DFT (PBEsol) run on B3P2Sb (P3m1), S substituting for P (site 4 of 4), 1 in 16 finished: substitution energy E_sub = 1.5 eV